The (11-20) surface of ZrAuGa (P63mc) (8.7 Å film) was studied in AM05, where its work function equals 4.23 eV.
Within PBEsol, a neutral Pb vacancy (site 3 of 3) in Pb4SeTe3 (Pmmm) (32-atom cell, from the pure elements) (remark: doubtful) is found to have a defect formation enthalpy ΔHf of 2.06 eV.